DFT results

Fe2CoNi in No. 123; G₀W₀@PBEsol; PBEsol+G0W0 quasiparticle lifetime of electrons 2 eV above the Fermi level: 2.1 fs; electron inelastic mean free path at 2 eV (G0W0 on top of PBEsol): 1.4 nm; electron inelastic mean free path at 5 eV (G0W0 on top of PBEsol): 1.1 nm; G0W0/PBEsol hot-hole lifetime at 2 eV: 3.2 fs; hole inelastic mean free path at 2 eV (G0W0 on top of PBEsol): 0.5 nm; majority-to-minority electron IMFP ratio λ↑/λ↓ at 2 eV from G₀W₀ with a PBEsol starting point: 23.9
Fe5CoB2 in No. 31, start: PBEsol; G₀W₀@PBEsol; PBEsol+G0W0 quasiparticle lifetime of electrons 2 eV above the Fermi level: 2.9 fs; electron inelastic mean free path at 2 eV (G0W0 on top of PBEsol): 0.6 nm; G0W0/PBEsol hot-hole lifetime at 2 eV: 2.7 fs; hole inelastic mean free path at 2 eV (G0W0 on top of PBEsol): 0.2 nm; electron inelastic mean free path at 5 eV (G0W0 on top of PBEsol): 0.4 nm; majority-to-minority electron IMFP ratio λ↑/λ↓ at 2 eV from G₀W₀ with a PBEsol starting point: 11.5